Formula & Symmetry & System & Functional & Remark & Result \\
\hline
Al$_{2}$NP & R3m, rhombohedral & neutral N antisite on the P site, calculated in a cell of 28 atoms & PBEsol & - & average outward displacement of the defect's nearest neighbors -0.305 Å; greatest distance moved by any host atom 0.350 Å \\
ZnCd$_{2}$Te$_{3}$ & Pm, monoclinic & - & PET-OMAD-S (machine-learned potential) & - & ΔH$_{f}$ -0.38 eV per atom \\
AlYN$_{2}$ & P3m1, trigonal & (11$\bar{2}$0) surface plane, 3.4 Å thick film & PBE0@PBE & - & IP 4.84 eV \\
AuAgS & Cmcm, orthorhombic & (100) surface plane, 6.7 Å thick film & WC & doubtful: it includes the strain energy of another functional's geometry & surface energy per unit area 0.48 J/m2 \\
ZnMg$_{2}$ & C2/c, monoclinic & (110) surface plane, 8.6 Å thick film & WC & doubtful: it includes the strain energy of another functional's geometry & surface energy per unit area 0.90 J/m2 \\
CdCl2-type CdBr2 & R-3m & sheet, 2 layers & HSE06 & - & IP 8.03 eV \\
PtCo$_{3}$Si$_{4}$ & R3, rhombohedral & - & LDA & - & average volume per atom 11.3 Å³ per atom \\
Pt$_{4}$Ir & I4/m, tetragonal & (001) surface plane, 3.9 Å thick film & LDA & doubtful: it includes the strain energy of another functional's geometry & surface energy per unit area 2.85 J/m2 \\